a calculation of masses (PBEsol's bands fitted to HSE06's, with spin-orbit coupling) run on vacancy-ordered double perovskite HfCs₂I₆, carriers: both finished: smallest principal electron effective mass (HSE06) = 1.44 m0, HSE06 electron effective mass along the heaviest direction = 1.44 m0, conduction-band DOS effective mass from HSE06 = 3.28 m0, assured m*_DOS,e (HSE06) = 2.59 m0, electron Fermi-surface complexity factor calculated with the HSE06 hybrid functional = 3.4, assured electron complexity factor (HSE06) = 2.1
a calculation of masses (PBEsol's bands fitted to HSE06's, without spin-orbit coupling) run on HfZrS6 in Pm, carriers: electrons finished: smallest principal electron effective mass (HSE06) = 0.30 m0, conduction-band DOS effective mass from HSE06 = 1.83 m0, assured m*_DOS,e (HSE06) = 1.83 m0, electron Fermi-surface complexity factor calculated with the HSE06 hybrid functional = 4.2, assured electron complexity factor (HSE06) = 4.2, min[E_CB2(k) − E_CB1(k)] for k near the CBM (HSE06) = 0.68 eV
a calculation of masses (PBEsol's bands fitted to HSE06's, without spin-orbit coupling) run on YKO₂ in P6₃/mmc, carriers: electrons finished: smallest principal electron effective mass (HSE06) = 0.60 m0, HSE06 electron effective mass along the heaviest direction = 0.62 m0, conduction-band DOS effective mass from HSE06 = 0.80 m0, assured m*_DOS,e (HSE06) = 0.48 m0, electron Fermi-surface complexity factor calculated with the HSE06 hybrid functional = 1.5, assured electron complexity factor (HSE06) = 1.0
a calculation of masses (PBEsol's bands fitted to HSE06's, without spin-orbit coupling) run on Ag₂BaSe₂ in P3̄m1, carriers: electrons finished: smallest principal electron effective mass (HSE06) = 0.16 m0, HSE06 electron effective mass along the heaviest direction = 0.19 m0, conduction-band DOS effective mass from HSE06 = 0.16 m0, assured m*_DOS,e (HSE06) = 0.16 m0, electron Fermi-surface complexity factor calculated with the HSE06 hybrid functional = 0.9, assured electron complexity factor (HSE06) = 0.9